DFT (r2SCAN) gives Cu6Zn3Sn3Se4S8 (Cm) a distance to the next valence band of 0.00 eV.
r2SCAN+rVV10 predicts that C15H13BrN2 (P-1) has a distance to the next valence band of 0.03 eV.
r2SCAN+rVV10 predicts that Cs2Rb2BeSb2 (R-3m) has a distance to the next valence band of 0.12 eV.
DFT (r2SCAN) predicts that NaSbO2F2 (P2_1/c) has a distance to the next valence band of 0.00 eV.
r2SCAN+rVV10 predicts that C12H12N4 (C2/c) has a distance to the next valence band of 0.26 eV.
DFT (r2SCAN) gives RbCl2F7 (P-1) a distance to the next valence band of 0.00 eV.
r2SCAN+rVV10 predicts that BHSe (C2/m) has a distance to the next valence band of 0.02 eV.
DFT (r2SCAN) gives CsRb3Cd2Pb2 (Pm) a distance to the next valence band of 0.28 eV.